HSE12s run on rhombohedral C5MoSi3Ta in R3m, rhombohedral finished: theoretical energy band gap = 0.00 eV
HSE run on orthorhombic MgTe3Zn2 in C2221, orthorhombic, with the lattice vectors of CdZn2Te3 finished: theoretical energy band gap = 2.41 eV
HSE run on monoclinic Mg3S5Zn2 in C2/m, monoclinic finished: theoretical energy band gap = 2.22 eV
HSE06+D3 run on HfZrS3Se in Pm, -1% uniaxial strain along [001] finished: theoretical energy band gap = 1.51 eV
HSE run on tetragonal Ga4Ge2SeTe in I-4, tetragonal finished: theoretical energy band gap = 0.90 eV
HSE run on cubic GaRhRuZr in F-43m, cubic, [110]–[001] shear strain: +3.38% finished: theoretical energy band gap = 0.00 eV
vdW-DF-cx run on tetragonal CaIrMnSi2 in I-4m2, tetragonal finished: theoretical energy band gap = 0.00 eV
HSE run on monoclinic Si4Ti3Zr in Cm, monoclinic, uniaxially strained by +2% along [100] finished: theoretical energy band gap = 0.00 eV
HSE run on cubic AsGa4P3 in P-43m, cubic finished: theoretical energy band gap = 1.95 eV [experiment: GaP0.75As0.25 (alloy, F-43m): band gap = 2.12 eV (300 K, indirect, single-crystal epitaxial film, optical measurement)]
AM05 run on monoclinic Cu2MgSSe3Sn in Cm, monoclinic (remark: doubtful: the gap is so narrow that the bands may be crossed or inverted) finished: theoretical energy band gap = 0.06 eV
B3LYP run on trigonal CdSeTeZn in P3m1, trigonal, ε_biax = -1.5% in the (0001) plane finished: theoretical energy band gap = 1.20 eV
DFT-LDA run on CdAu5Al in P4/mmm finished: theoretical energy band gap = 0.00 eV
rSCAN run on tetragonal BeGe2MgP4 in I-4, tetragonal, ε_biax = -3.6% in the (001) plane finished: theoretical energy band gap = 1.23 eV
optB86b-vdW run on hexagonal AlCd4GaPd2 in P-6m2, hexagonal finished: theoretical energy band gap = 0.00 eV
HSE run on SrGa4O7 in C2/c, +0.8% uniaxial strain along [001] finished: theoretical energy band gap = 4.37 eV
GLLB-SC run on monoclinic Mg2Se3Sn2Te in Cm, monoclinic, ε_biax = -3% in the (100) plane finished: theoretical energy band gap = 0.66 eV
HSE run on orthorhombic NNaSr in Cmcm, orthorhombic finished: theoretical energy band gap = 0.20 eV
N12-SX run on trigonal Mo2Nb2Se5Te3 in P3m1, trigonal finished: theoretical energy band gap = 0.00 eV
HISS run on tetragonal CdMgSe2 in P-4m2, tetragonal, ε_biax = -0.75% in the (100) plane finished: theoretical energy band gap = 2.74 eV
GGA-PBEsol run on tetragonal Hg2MgTe3 in I-4m2, tetragonal (remark: doubtful: the gap is so narrow that the bands may be crossed or inverted) finished: theoretical energy band gap = 0.12 eV
B3LYP run on rhombohedral LaO6Sr2Ta in R-3, rhombohedral finished: theoretical energy band gap = 5.51 eV
HSE run on MnFeSi4 in P4/mmm finished: theoretical energy band gap = 0.00 eV
DD-r²SCANH run on orthorhombic AlAs2In3P2 in Amm2, orthorhombic, uniaxially strained by +1.5% along [001] finished: theoretical energy band gap = 1.42 eV
DFT-LDA run on tetragonal P4SiSnZn2 in I-4, tetragonal finished: theoretical energy band gap = 1.26 eV